Simulation summary

[r²SCAN+U] CoTeO3 [Pnma], at 600 K: lattice thermal conductivity κL of an individual 100 nm crystallite along the a axis = 1.6 W/(m·K), κL along b in a single 100 nm grain = 2.1 W/(m·K), phonon thermal conductivity in the c direction inside one 100 nm grain = 1.5 W/(m·K)
[r²SCAN+U] BiNiIrO6 [P4_2nm], at 600 K: lattice thermal conductivity κL of an individual 100 nm crystallite along the a axis = 3.8 W/(m·K), κL along b in a single 100 nm grain = 3.8 W/(m·K), phonon thermal conductivity in the c direction inside one 100 nm grain = 3.6 W/(m·K)
[r2SCAN] In2O(PO4) [P-1], at 300 K: lattice thermal conductivity κL of an individual 100 nm crystallite along the a axis = 2.6 W/(m·K), κL along b in a single 100 nm grain = 3.2 W/(m·K), phonon thermal conductivity in the c direction inside one 100 nm grain = 2.2 W/(m·K)
[r2SCAN] Ca2InTaO6 [P2_1/c], at 300 K: lattice thermal conductivity κL of an individual 100 nm crystallite along the a axis = 3.6 W/(m·K), κL along b in a single 100 nm grain = 3.4 W/(m·K), phonon thermal conductivity in the c direction inside one 100 nm grain = 3.7 W/(m·K)
[r2SCAN] MgAs2O6 [P-31m], at 300 K: lattice thermal conductivity κL of an individual 100 nm crystallite along the a axis = 16 W/(m·K), κL along b in a single 100 nm grain = 16 W/(m·K), phonon thermal conductivity in the c direction inside one 100 nm grain = 5.8 W/(m·K)
[r²SCAN+rVV10] Al2Se3 [Cc], at 600 K: lattice thermal conductivity κL of an individual 100 nm crystallite along the a axis = 2.4 W/(m·K), κL along b in a single 100 nm grain = 2.0 W/(m·K), phonon thermal conductivity in the c direction inside one 100 nm grain = 2.6 W/(m·K)
[r2SCAN] Li8SiO6 [P63cm], at 600 K: lattice thermal conductivity κL of an individual 100 nm crystallite along the a axis = 4.0 W/(m·K), κL along b in a single 100 nm grain = 4.0 W/(m·K), phonon thermal conductivity in the c direction inside one 100 nm grain = 3.5 W/(m·K)
[r²SCAN+rVV10] Rb4LaCe3S8 [R-3m], at 300 K: lattice thermal conductivity κL of an individual 100 nm crystallite along the a axis = 3.0 W/(m·K), κL along b in a single 100 nm grain = 3.0 W/(m·K), phonon thermal conductivity in the c direction inside one 100 nm grain = 1.6 W/(m·K)
[r2SCAN] beta-AgGaO2, at 300 K: lattice thermal conductivity κL of an individual 100 nm crystallite along the a axis = 0.71 W/(m·K), κL along b in a single 100 nm grain = 0.98 W/(m·K), phonon thermal conductivity in the c direction inside one 100 nm grain = 0.83 W/(m·K)
[r2SCAN] In2Ga4O9 [P-3c1], at 300 K: lattice thermal conductivity κL of an individual 100 nm crystallite along the a axis = 4.6 W/(m·K), κL along b in a single 100 nm grain = 4.6 W/(m·K), phonon thermal conductivity in the c direction inside one 100 nm grain = 4.9 W/(m·K)
[r²SCAN+rVV10] Ca3Te2Se [Immm], at 600 K: lattice thermal conductivity κL of an individual 100 nm crystallite along the a axis = 2.1 W/(m·K), κL along b in a single 100 nm grain = 2.6 W/(m·K), phonon thermal conductivity in the c direction inside one 100 nm grain = 1.9 W/(m·K)
[r²SCAN+U] LiCoF4 [P21/c], at 300 K: lattice thermal conductivity κL of an individual 100 nm crystallite along the a axis = 2.4 W/(m·K), κL along b in a single 100 nm grain = 3.2 W/(m·K), phonon thermal conductivity in the c direction inside one 100 nm grain = 4.1 W/(m·K)
[r²SCAN+U] FeIn(AsO4)2 [I-4m2], at 600 K: lattice thermal conductivity κL of an individual 100 nm crystallite along the a axis = 1.9 W/(m·K), κL along b in a single 100 nm grain = 1.9 W/(m·K), phonon thermal conductivity in the c direction inside one 100 nm grain = 2.0 W/(m·K)
[r2SCAN] AuF4 [Fdd2], at 300 K: lattice thermal conductivity κL of an individual 100 nm crystallite along the a axis = 1.1 W/(m·K), κL along b in a single 100 nm grain = 1.3 W/(m·K), phonon thermal conductivity in the c direction inside one 100 nm grain = 0.77 W/(m·K)
[r2SCAN] KV5Se8 [Cm], at 600 K: lattice thermal conductivity κL of an individual 100 nm crystallite along the a axis = 0.63 W/(m·K), κL along b in a single 100 nm grain = 1.3 W/(m·K), phonon thermal conductivity in the c direction inside one 100 nm grain = 0.55 W/(m·K)
[r2SCAN] ScNbNi2Sn2 [R3m], at 600 K: lattice thermal conductivity κL of an individual 100 nm crystallite along the a axis = 4.3 W/(m·K), κL along b in a single 100 nm grain = 4.3 W/(m·K), phonon thermal conductivity in the c direction inside one 100 nm grain = 3.6 W/(m·K)
[r2SCAN] IrBiP [P2_1/c], at 300 K: lattice thermal conductivity κL of an individual 100 nm crystallite along the a axis = 8.4 W/(m·K), κL along b in a single 100 nm grain = 10 W/(m·K), phonon thermal conductivity in the c direction inside one 100 nm grain = 8.6 W/(m·K)
[r2SCAN] AgCu(SeO4)2 [P-1], at 300 K: lattice thermal conductivity κL of an individual 100 nm crystallite along the a axis = 2.4 W/(m·K), κL along b in a single 100 nm grain = 2.1 W/(m·K), phonon thermal conductivity in the c direction inside one 100 nm grain = 1.9 W/(m·K)
[r²SCAN+rVV10] Na4La3CeS8 [R-3m], at 600 K: lattice thermal conductivity κL of an individual 100 nm crystallite along the a axis = 1.7 W/(m·K), κL along b in a single 100 nm grain = 1.7 W/(m·K), phonon thermal conductivity in the c direction inside one 100 nm grain = 0.71 W/(m·K)
[r2SCAN] SrSi(BO3)2 [R-3], at 300 K: lattice thermal conductivity κL of an individual 100 nm crystallite along the a axis = 9.7 W/(m·K), κL along b in a single 100 nm grain = 9.7 W/(m·K), phonon thermal conductivity in the c direction inside one 100 nm grain = 3.4 W/(m·K)
[r2SCAN] Pr3Si2S8I [C2/c], at 600 K: lattice thermal conductivity κL of an individual 100 nm crystallite along the a axis = 0.54 W/(m·K), κL along b in a single 100 nm grain = 0.58 W/(m·K), phonon thermal conductivity in the c direction inside one 100 nm grain = 0.65 W/(m·K)
[r2SCAN] La3ONS2 [C2/m], at 600 K: lattice thermal conductivity κL of an individual 100 nm crystallite along the a axis = 1.8 W/(m·K), κL along b in a single 100 nm grain = 2.7 W/(m·K), phonon thermal conductivity in the c direction inside one 100 nm grain = 1.2 W/(m·K)
[r2SCAN] Gd3ZnAlS7 [P63], at 600 K: lattice thermal conductivity κL of an individual 100 nm crystallite along the a axis = 0.64 W/(m·K), κL along b in a single 100 nm grain = 0.64 W/(m·K), phonon thermal conductivity in the c direction inside one 100 nm grain = 0.98 W/(m·K)
[r2SCAN] La2GeS5 [P21/c], at 300 K: lattice thermal conductivity κL of an individual 100 nm crystallite along the a axis = 1.1 W/(m·K), κL along b in a single 100 nm grain = 1.2 W/(m·K), phonon thermal conductivity in the c direction inside one 100 nm grain = 1.1 W/(m·K)
[r²SCAN+U] MnAs2O4 [P42/mbc], at 600 K: lattice thermal conductivity κL of an individual 100 nm crystallite along the a axis = 1.4 W/(m·K), κL along b in a single 100 nm grain = 1.4 W/(m·K), phonon thermal conductivity in the c direction inside one 100 nm grain = 2.6 W/(m·K)
[r2SCAN] perovskite NdRhO3 [Pnma], at 300 K: lattice thermal conductivity κL of an individual 100 nm crystallite along the a axis = 5.7 W/(m·K), κL along b in a single 100 nm grain = 5.2 W/(m·K), phonon thermal conductivity in the c direction inside one 100 nm grain = 4.9 W/(m·K)
[r2SCAN] Pr2ZrS5 [Pnma], at 600 K: lattice thermal conductivity κL of an individual 100 nm crystallite along the a axis = 0.97 W/(m·K), κL along b in a single 100 nm grain = 1.5 W/(m·K), phonon thermal conductivity in the c direction inside one 100 nm grain = 1.2 W/(m·K)
[r2SCAN] La4CuO7 [C2/m], at 300 K: lattice thermal conductivity κL of an individual 100 nm crystallite along the a axis = 3.0 W/(m·K), κL along b in a single 100 nm grain = 3.4 W/(m·K), phonon thermal conductivity in the c direction inside one 100 nm grain = 2.6 W/(m·K)
[r²SCAN+U] Cr2(PO4)(P2O7) [C2/c], at 300 K: lattice thermal conductivity κL of an individual 100 nm crystallite along the a axis = 3.0 W/(m·K), κL along b in a single 100 nm grain = 3.3 W/(m·K), phonon thermal conductivity in the c direction inside one 100 nm grain = 4.2 W/(m·K)
[r²SCAN+U] Bi2ZnMnO6 [R3], at 300 K: lattice thermal conductivity κL of an individual 100 nm crystallite along the a axis = 2.1 W/(m·K), κL along b in a single 100 nm grain = 2.1 W/(m·K), phonon thermal conductivity in the c direction inside one 100 nm grain = 1.9 W/(m·K)
[r2SCAN] AgZn2AlS4 [I-42m], at 600 K: lattice thermal conductivity κL of an individual 100 nm crystallite along the a axis = 1.3 W/(m·K), κL along b in a single 100 nm grain = 1.3 W/(m·K), phonon thermal conductivity in the c direction inside one 100 nm grain = 1.0 W/(m·K)
[r2SCAN] SrTiSi3O9 [P-6c2], at 600 K: lattice thermal conductivity κL of an individual 100 nm crystallite along the a axis = 1.6 W/(m·K), κL along b in a single 100 nm grain = 1.6 W/(m·K), phonon thermal conductivity in the c direction inside one 100 nm grain = 2.4 W/(m·K)